Computed values

rev-vdW-DF2//r²SCAN+rVV10 predicts that the reaction MoCl5 → MoCl5* (between the inhibitors) at a full inhibitor layer of benzenethiol (bound by PhSH → C6H5S* + ½ H2; 2.8 per nm²) on bare TiN(100) slab (1.78 nm² supercell) (remark: not checked against measurements; a lower path may exist; the inhibitors move aside, over an unknown barrier; the top may be a constrained point on the way into the layer) has an energy of the transition state with respect to the separated reactants of -0.53 eV and a transition-state energy relative to the adsorbed state of 1.92 eV.